Calculated properties

gaseous Me-amd⁺, singlet, rearranged, cation of: the neutral radical of the N,N'-dimethylacetamidinato ligand / ωB97X-D3(BJ) / least positive nitrogen partial atomic charge (Hirshfeld) -0.03 e / Hirshfeld charge of the most positive nitrogen atom -0.01 e